Simulation summary

[BEEF-vdW] ordered Hf₀.₆Ti₀.₄SSe [Cm], -3% biaxial strain in (010), no Poisson relaxation: strain energy = 10.75 meV per atom, average in-plane stress (σxx + σyy)/2 (tensile > 0) = -2.349 GPa
[SG4] Sn₂Te₂Se [Cmc2₁]: near-Fermi-level density of states (DOS, window half-width ≈ 0.2 eV) = 0.478 states/eV per atom
[DD-PBE0] C₂H₃AgClN [P2₁/m]: calculated minimum direct band gap = 5.523 eV, 50th-percentile optical transition energy = 11.16 eV
[DFT (PBEsol)] LaAuZn [Pnma]: vt (polycrystal) = 1.592 km s⁻¹, elastic-constant Debye temperature TD = 190.8 K